Computed values

nickel monoaluminide in No. 221, Ge randomly substituted for Al, 25.0 per 100 lattice sites, or 50% of the Al sites; LDA on PBEsol geometries; DOS at EF 0.33 states/(eV atom)
Mo₃Al in No. 223, randomly distributed O interstitials, 12.0 per 100 lattice sites; PBEsol; DOS at EF 0.53 states/(eV atom)
tantalum carbide in No. 225, free-standing [111] NW (diameter 0.61 nm), 20 atoms per repeat, as Ta10C10; r2SCAN (remark: magnetic here, unlike the bulk, perhaps spuriously); DOS at EF 0.248 states/(eV atom)
amorphous-phase Ru₄₈Al₁₂O₄₀, melt-quenched; PBEsol (remark: its elements have begun to separate, so it may depend on the cell's size; a learned potential made the glass); density of states at the Fermi energy N(EF) 0.59 states/(eV atom)
copper in No. 225, substrate-free layer, 1.14 nm thick, parallel to the (110) plane, 9 atomic layers, with 5.5 O atoms/nm² adsorbed in an ordered layer on the top face; r2SCAN; DOS at EF per conductor atom 0.292 states/(eV atom)
osmium monosilicide in No. 221, free-standing [100] NW (diameter 0.57 nm), 6 atoms per repeat, as Os3Si3; RPBE on rescaled r²SCAN geometries (remark: functionals differ widely on its moments; its moments gain little, and may vanish with more k-points); DOS at EF 0.897 states/(eV atom)
PdSi in Pnma, free-standing 1.12 nm thick (100) film, 16 atomic layers, both faces Si-terminated and cut 0.97 Å above the next Pd layer; r2SCAN; DOS at EF 0.336 states/(eV atom)
trimolybdenum silicide in No. 223, C randomly substituted for Mo, 6.2 per 100 lattice sites, or 8% of the Mo sites; PBEsol (remark: many defects may have changed form on relaxing); DOS at EF 0.52 states/(eV atom)
Os2Al3 in I4/mmm, free-standing 1.5 nm diameter [100] nanowire, 40 atoms per repeat, as Al24Os16; r2SCAN (remark: magnetic here, unlike the bulk, perhaps spuriously; functionals differ widely on its moments; its moments gain little, and may vanish with more k-points); DOS at EF 0.379 states/(eV atom)
tantalum in No. 229, Ar randomly substituted for Ta, 3.0 per 100 lattice sites; r²SCAN on PBEsol geometries (remark: many defects may have changed form on relaxing); DOS at EF 1.1 states/(eV atom)
scandium trialuminide in No. 221, Ar randomly substituted for Sc, 5.8 per 100 lattice sites, or 23% of the Sc sites; PBEsol (remark: many defects may have changed form on relaxing); DOS at EF 0.34 states/(eV atom)
amorphous-phase Co₆₅W₃₅, melt-quenched, begun with parallel moments; PBEsol (remark: not fully relaxed; a learned potential made the glass); density of states at the Fermi energy N(EF) 1.2 states/(eV atom)
TiSi2 in Cmcm, free-standing 1.82 nm thick (110) film, 32 atomic layers, both faces Si-terminated and cut 0.40 Å above the next Si layer; PBEsol on rescaled r²SCAN geometries; DOS at EF 0.330 states/(eV atom)
iridium monosilicide in No. 62, substrate-free layer, 1.94 nm thick, parallel to the (100) plane, 21 atomic layers, both faces Si-terminated and cut 1.00 Å above the next Ir layer; RPBE on rescaled r²SCAN geometries; DOS at EF 0.433 states/(eV atom)
amorphous-phase Ni₄₅Al₃₀O₂₅, melt-quenched, begun with parallel moments; r²SCAN on PBEsol geometries (remark: its elements have begun to separate, so it may depend on the cell's size; this functional tends to overestimate metals' moments; a learned potential made the glass); density of states at the Fermi energy N(EF) 0.47 states/(eV atom)
Ni2Al3 in P-3m1, free-standing 1.11 nm thick (10-10) film, 10 atomic layers, both faces Al-terminated; PBEsol on rescaled r²SCAN geometries; DOS at EF 0.265 states/(eV atom)
Re in P63/mmc, free-standing 1.34 nm thick (0001) film, 6 atomic layers; PBEsol on rescaled r²SCAN geometries; DOS at EF 0.662 states/(eV atom)
cobalt in No. 225, substrate-free layer, 3 nm thick, parallel to the (111) plane, 15 atomic layers; RPBE on rescaled PBEsol geometries; DOS at EF 1.18 states/(eV atom)
tantalum disilicide in No. 180, substrate-free layer, 0.87 nm thick, parallel to the (0001) plane, 4 atomic layers; r2SCAN; DOS at EF 0.608 states/(eV atom)
Rh in Fm-3m, randomly placed Pt atoms on Rh sites, 5.8 per 100 lattice sites; PBEsol; DOS at EF 1.2 states/(eV atom)
Ru2Al3 in I4/mmm, free-standing 0.66 nm thick (101) film, 11 atomic layers, both faces Al-terminated and cut 0.58 Å above the next Al layer; r2SCAN; DOS at EF 0.300 states/(eV atom)
ditantalum nitride in No. 164, free-standing [21̄1̄0] NW (diameter 0.47 nm), 4 atoms per repeat, as Ta2N2; PBEsol on rescaled r²SCAN geometries; smeared DOS at EF (Fermi level inside the gap) 0.918 states/(eV atom)
Pd₂Al₃ in No. 164, substrate-free layer, 1.03 nm thick, parallel to the (0001) plane, 10 atomic layers, both faces Al-terminated and cut 1.02 Å above the next Pd layer; RPBE on rescaled r²SCAN geometries; DOS at EF 0.204 states/(eV atom)
Al₃Hf in No. 139, substrate-free layer, 0.45 nm thick, parallel to the (101) plane, D022 structure, 5 atomic layers, both faces Al-terminated and cut 0.90 Å above the next Al layer; PBEsol + non-self-consistent spin-orbit coupling on rescaled r²SCAN geometries; DOS at EF 0.553 states/(eV atom)
hafnium disilicide in No. 63, substrate-free layer, 2.43 nm thick, parallel to the (010) plane, 16 atomic layers, both faces Si-terminated and cut 2.10 Å above the next Hf layer; PBEsol + non-self-consistent spin-orbit coupling on rescaled r²SCAN geometries; DOS at EF 0.294 states/(eV atom)
ScAl in Pm-3m, free-standing 0.24 nm thick (110) film, 1 atomic layer; RPBE on rescaled r²SCAN geometries (remark: the relaxation wasn't fully converged); DOS at EF 1.46 states/(eV atom)
amorphous Ru45Ta30N25, melt-quenched; PBEsol (remark: a learned potential made the glass); density of states at the Fermi energy N(EF) 0.63 states/(eV atom)
Ru in P63/mmc, randomly placed Ge atoms on Ru sites, 6.2 per 100 lattice sites; LDA on PBEsol geometries; DOS at EF 0.81 states/(eV atom)